Simulation summary

Measurements on CuSc (Pm-3m) find a band gap of 0 eV (CsCl type, a metal, no gap). Calculations on B2 CuSc (No. 221) with PBEsol yield a computed VBM–CBM gap of 0.0 eV.
Calculations on C<sub>2</sub>N<sub>4</sub>O<sub>4</sub>S<sub>3</sub> (No. 15) with r²SCAN+D3(BJ) yield a heat of formation of 0.2 eV/atom.
With LDA, we obtain for In<sub>4</sub>ZnP<sub>4</sub>Se (No. 160) (+2.4% biaxial strain in the (0001) plane) a m<sub>e</sub>* of 0.03 m₀.
Calculations on HgPd<sub>2</sub>MgSr (No. 119) with r2SCAN yield a heat of formation of -0.6 eV/atom.
Calculations on GaScRbF<sub>7</sub> (No. 71) with r2SCAN yield a cell volume per atom of 13 Å³/atom.
With QSGW, we obtain for body-centered cubic SF<sub>6</sub> a computed direct band gap of 14.36 eV.
With MACE-MPA-0 (machine-learned potential), we obtain for Ru<sub>3</sub>PdCo<sub>12</sub> (No. 187) a lowest zone-center optical phonon frequency (negative if imaginary) of 101.1 cm-1.
With r2SCAN, we obtain for MoSiGe (No. 153) (+1.5% biaxial strain in the (11-20) plane, other dimensions held) an E(ε) − E(0) of 9.532 meV atom⁻¹ and a mean in-plane normal stress in the tension-positive convention of 7.051 GPa.
With SevenNet-0 (machine-learned potential), we obtain for Hf2CBi (P63/mmc) a cell volume per atom of 18 Å³/atom.
With vdW-DF2, we obtain for Hf4ZrBN4 (I4/m) a cell volume per atom of 13 Å³/atom.
Calculations on Au<sub>6</sub>TaMg (No. 123) with PBEsol yield a heat of formation of -0.1 eV/atom.
Calculations on CoFe<sub>7</sub> (No. 139) with PBEsol yield a polycrystalline shear wave velocity of 3.426 km s⁻¹ and a Debye temperature derived from elastic moduli of 512.5 K.